Computed values

Calculations on TaPt3 (#59) with r2SCAN meta-GGA yield an energy of formation of -0.77 eV/atom. Calculations on Au2Pb3Bi (P-4m2) with r2SCAN meta-GGA yield an energy of formation of -0.04 eV/atom. With r2SCAN+rVV10, we obtain for NaMoO3 (Pm-3m) an energy of formation of -2.22 eV/atom. Calculations on Hf2CS MAX phase (#194) with r2SCAN meta-GGA yield an energy of formation of -1.49 eV/atom.